Computed values

formula; system; theory; remark; potential energy (relative to the slab at rest and the projectile far away) [eV]
p(2×2)-reconstructed clean Si(100) with buckled dimers; one impact of a neutral 25 eV C atom, incident along the normal, on a line that passes 1.79 Å from Si at the top and 0.84 Å from Si 1.4 Å below the top, slab at 0 K, at the moment of the greatest force on the projectile; PBEsol on r2SCAN geometries; "not checked against measurements; one trajectory, not a mean"; 6.61
clean (110) surface of molybdenum; one impact of a neutral 35 eV Ar atom, incident along the normal, aimed at a point 0.1 Å from the middle of the widest gap between the top atoms, on a line that passes 1.56 Å from Mo at the top and 1.72 Å from Mo at the top, slab at 0 K, at the moment of the greatest force on the projectile; r2SCAN+rVV10 on r2SCAN geometries; "not checked against measurements; one trajectory, not a mean"; 17.41
non-crystalline SiO2 with Si-CH3 groups at 4.1 per nm²; one impact of a neutral 25 eV Xe atom, incident along the normal, aimed at a point 0.1 Å from the highest Si atom, on a line that passes 1.28 Å from H 1.7 Å above the top and 1.40 Å from C 0.8 Å above the top, slab at 0 K, at the moment of the greatest force on the projectile; PBEsol on r2SCAN geometries; "not checked against measurements; one trajectory, not a mean; a learned potential made the glass"; 9.62
F- and NH-containing amorphous Si3N4 after atomic rearrangement; one impact of a neutral 25 eV Br atom, incident along the normal, on a line that passes 1.77 Å from H 0.7 Å above the top and 1.30 Å from N at the top, slab at 0 K, at the moment of the greatest force on the projectile; RPBE on r2SCAN geometries; "not checked against measurements; one trajectory, not a mean; a learned potential made the glass"; 10.37
aminated monoclinic HfO2(001), with 3.8 bridging NH2 and 3.8 bridging OH per nm²; one impact of a neutral 25 eV Ar atom, incident along the normal, aimed at a point 0.1 Å from the highest Hf atom, on a line that passes 1.90 Å from H 1.2 Å above the top and 1.82 Å from N 0.4 Å above the top, slab at 0 K, at the moment of the greatest force on the projectile; PBEsol on r2SCAN geometries; "not checked against measurements; one trajectory, not a mean"; 18.19
clean (0001) surface of ruthenium; one impact of a neutral 25 eV Ar atom, incident along the normal, on a line that passes 1.49 Å from Ru at the top and 1.54 Å from Ru at the top, slab at 0 K, at the moment of the greatest force on the projectile; RPBE on r2SCAN geometries; "not checked against measurements; one trajectory, not a mean"; 17.12
slab of Si0.5Ge0.5(100)-(2×1) with one H at each end of every surface dimer; one impact of a neutral 25 eV Ar atom, incident along the normal, aimed at a point 0.1 Å from the highest Si atom, on a line that passes 0.50 Å from H 1.4 Å above the top and 0.10 Å from Si at the top, slab at 0 K, at the moment of the greatest force on the projectile; r²SCAN; "not checked against measurements; one trajectory, not a mean"; 11.46
single-layer WS2 nanosheet; one impact of a neutral 15 eV Ar atom, incident along the normal, on a line that passes 0.49 Å from S at the top and 1.42 Å from W 1.6 Å below the top, slab at 0 K, at the moment of the greatest force on the projectile; RPBE on r2SCAN geometries; "not checked against measurements; one trajectory, not a mean"; 7.69
initially bare TiN(100), after 5.6 exchanges per nm² of N for O; one impact of a neutral 25 eV Ar atom, incident along the normal, on a line that passes 1.02 Å from O at the top and 1.35 Å from Ti 0.2 Å below the top, slab at 0 K, at the moment of the greatest force on the projectile; PBEsol on r2SCAN geometries; "not checked against measurements; one trajectory, not a mean"; 11.28
single-layer MoS2 nanosheet; one impact of a neutral 25 eV Ne atom, incident along the normal, on a line that passes 1.44 Å from S at the top and 1.89 Å from S at the top, slab at 0 K, at the moment of the greatest force on the projectile; r2SCAN+rVV10 on r2SCAN geometries; "not checked against measurements; one trajectory, not a mean"; 7.41
reconstructed F-terminated a-Al2O3 surface; one impact of a neutral 50 eV Ar atom, incident along the normal, aimed at a point 0.1 Å from the highest Al atom, on a line that passes 0.84 Å from F 1.3 Å above the top and 0.10 Å from Al at the top, slab at 0 K, at the moment of the greatest force on the projectile; RPBE on r2SCAN geometries; "not checked against measurements; one trajectory, not a mean; a learned potential made the glass"; 12.33
Cl/Cu(111) with 9.1 Cl per nm² added to the bare surface; one impact of a neutral 15 eV Ar atom, incident along the normal, on a line that passes 0.84 Å from Cl 1.6 Å above the top and 0.17 Å from Cu 0.4 Å below the top, slab at 0 K, at the moment of the greatest force on the projectile; RPBE on r2SCAN geometries; "not checked against measurements; one trajectory, not a mean"; 6.76